Simulation summary

CrSi2-type TaGe2, crystal structure from r2SCAN by r²SCAN + Boltzmann transport with a constant mean free path (remark: this method missed its lab check) -> Hall carrier density at 295 K from the absolute value of the average Hall coefficient 1.56 ×10²² cm⁻³, 295 K Hall mobility per nm of MFP 2.30 cm²/Vs
hexagonal LaRu3B2 (space group P6/mmm), crystal structure from r2SCAN by HSE06 + Boltzmann transport with a constant mean free path (remark: the same calculation in r2SCAN missed its lab check) -> Hall carrier density at 295 K from the absolute value of the average Hall coefficient 6.76 ×10²² cm⁻³, 295 K Hall mobility per nm of MFP 0.875 cm²/Vs
epsilon-NiIn, crystal structure from r2SCAN by r²SCAN + Boltzmann transport with a constant mean free path (remark: this method missed its lab check; so anisotropic that a polycrystal's value can lie far from the mean) -> Hall carrier density at 295 K from the absolute value of the average Hall coefficient 1.50 ×10²² cm⁻³, 295 K Hall mobility per nm of MFP 3.13 cm²/Vs
Mg3Ni2Ga (space group Fd-3m), r2SCAN structure by PBEsol + Boltzmann transport with a constant mean free path (remark: the same calculation in r2SCAN missed its lab check) -> Hall carrier density at 295 K from the absolute value of the average Hall coefficient 5.78 ×10²² cm⁻³, 295 K Hall mobility per nm of MFP 0.710 cm²/Vs